Computed values

Compound  Symmetry  Theory  Remark  Mixing energy relative to YN and TiN in the Fm-3m structure [meV per atom]
YTiN<sub>2</sub>  P4/mmm, #123  PBE  doubtful: the cell and its end members may not have kept one structure  261.5